O(2×2)/Ru(0001) surface with hcp-site O at 1/4 ML coverage, surface Ru atom (bonded to H and 9 Ru; 1.2 Å below the adsorbate-free surface's top heavy atom) beside reacted Sn(NMe2)4 (split into C6H18N3Sn (on Ru) and C2H6N (on Ru)), coverage 0.99 per nm² by r²SCAN on r²SCAN+rVV10 geometries (remark: other products may be lower) -> Bader charge of Ru (ground state) 0.01 e, Bader charge of Ru (with the core hole, counting its charge) -0.27 e